Q: What does MS0 give for GaCuAgIr [#216]?
A: The volume is 13.8 Å³/atom.

Q: What does vdW-DF-C09 give for LuNaPo2 [#166] (+2.4% uniaxial deformation along [11-20], cell otherwise fixed)?
A: The energy relative to the unstrained cell is 3.743 meV/atom and the uniaxial stress, positive in tension is 1.502 GPa.

Task: estimate the optB88-vdW result for ordered Sn0.125Si0.875C [#115] (remark: doubtful).
Answer: hole mass (harmonic mean over directions) 0.866 m_e

Task: estimate the HSE06 result for Na3Ag2H5 [#12] (remark: without LO-TO splitting).
Answer: highest zone-center phonon frequency 1412 cm-1